NbS₂Tl (P6̄m2, hexagonal); r²SCAN; spectral bandwidth of optical hyperbolicity 0.00 eV; C* value in CIELAB colour space 6; perceptual lightness L* 67.1; CIELAB a* -4; colour coordinate b* -5; plasma energy (minimum over polarisation directions) 1.88 eV
Ag2AuIn (I4/mmm); r²SCAN; spectral bandwidth of optical hyperbolicity 0.00 eV; C* value in CIELAB colour space 2; perceptual lightness L* 93; CIELAB a* -2; colour coordinate b* 0.0; plasma energy (minimum over polarisation directions) 7.39 eV